DFT results

r2SCAN predicts that an Au dopant on a Ti site in Ti5Si3 (pentatitanium trisilicide) (P63/mcm) (most favorable crystallographically distinct site) has a local magnetic moment on Au of 0.0 μ_B, a defect relaxation volume of -0.4 Å³, a d_min(Au-Si) of 2.55 Å and a d_min(Au-Ti) of 3.04 Å.
r2SCAN gives Au migration by the interstitial mechanism in TiSi2 (Fddd) (axes a < b < c) a transition-state gold magnetic moment of 0.0 μ_B, a relaxation volume at the saddle point of 28.1 Å³, a d_min(Au-Si) at the TS of 2.29 Å and a d_min(Au-Ti) at the TS of 2.56 Å.
r²SCAN+rVV10 on rescaled PBEsol geometries gives the solute Au on the (111) surface of Ni (Fm-3m) (unreconstructed, with the A step (close-packed, with a square microfacet), on the vicinal (557) surface with terraces 12.0 Å wide, one Au per 7.3 Å of step, with Au in place of a top-layer Ni atom in the terrace's middle) a local magnetic moment on Au of 0.0 μ_B.
r2SCAN predicts that interstitial Au (Au_i) diffusion in TaSi2 (tantalum disilicide) (P6222) has a transition-state gold magnetic moment of 0.0 μ_B, a relaxation volume at the saddle point of 22.9 Å³, a d_min(Au-Si) at the TS of 2.53 Å and a d_min(Au-Ta) at the TS of 2.73 Å.
r2SCAN predicts that interstitial Au (Au_i) diffusion in Ti2N (dititanium nitride) (P42/mnm) has a magnetic moment of Au in the lowest-energy state of 0.0 μ_B, a ΔV_rel (ground state) of 17.5 Å³, a d_min(Au-Ti) in the lowest-energy configuration of 2.37 Å and a d_min(Au-N) in the lowest-energy configuration of 2.68 Å.